HSE06 hybrid DFT run on ZrO₂ (polar orthorhombic, Pca2_1) co-doped with Gd on 12.5% and Ti on 6.25% of cation sites, with charge-compensating vacancies on 3.12% of the O sublattice, zero external stress, random alloy modelled by one Zr₂₆Gd₄Ti₂O₆₂ SQS (remark: not checked against measurements; the polar phase is strongly distorted) finished: a = 5.241 angstrom, unit-cell dimension along the b axis = 5.114 angstrom, c lattice parameter = 5.120 angstrom
DFT (PBEsol) run on HfO₂:Al,F (P21/c monoclinic) with 3.12% cation-site Al and 1.56% anion-site F, zero external stress, random alloy modelled by one Hf₃₁AlO₆₃F SQS (remark: not checked against measurements) finished: mean electronic dielectric constant = 4.87
HSE06 hybrid DFT run on an N dangling bond (backed by three Ga) near the interface of Al2O3 on GaN(0001), 1.1 Å into the GaN from interface 2, the N face, (000-1), of GaN against Al2O3, total charge +1, reaction: among the atoms of N-H + H on an anion, a step that breaks N-H and O-H and forms N-H, Al-O and O-H (remark: one path at one site in one model; a more direct path may be much lower; not checked against measurements) finished: reverse barrier = 1.84 eV
DD-PBE0 on r2SCAN geometries run on interstitial Cu in amorphous Na₂Si₂O₅, charge +2, Fermi level at the gap centre, ⟨lowest-energy site⟩ averaged over the simulation cells (remark: not checked against measurements; a learned potential made the glass) finished: dissolution energy with respect to a free Cu atom = -2.69 eV